DFT results

At the DFT-PBE level, TaNbN2 (Imm2) (+3% uniaxial strain along [001]) shows a V/N of 11.1 Å^3/atom.
At the DFT (r2SCAN) level, MgMnTe2 (P-4m2) (-1.2% [001] uniaxial strain) shows a computed band gap Eg of 2.48 eV.
According to SevenNet-0 (machine-learned potential), CoCs2F6Li (R-3m) (biaxial ε∥ = -1%, (0001) plane) has a strain-induced change in total energy of 0.574 meV atom⁻¹ and a ⟨σ∥⟩ (tension positive) of -0.581 GPa.
At the DFT-PBEsol level, Cl6TeTl2 (Fm-3m) (-2% [001] uniaxial strain) shows an electron band mass of 0.43 m0.
At the r²SCAN+D3(BJ) level, As2GaK2Na (Ibam) shows a computed smallest direct gap of 1.543 eV.
At the PBE+U level, Mn6O12SbV (C2/m) shows an E_f of -1.94 eV per atom.
According to PBE+D3(BJ), Ga3As2Sb (P3m1) has a V/N of 25.0 Å^3/atom.
At the DFT-PBEsol level, AlGaIn2N4 (I-4) (biaxial ε∥ = +3%, (001) plane) (remark: doubtful) shows an average high-frequency dielectric constant of 7.203 and a n_avg (long-wavelength limit, mean over directions) of 2.684.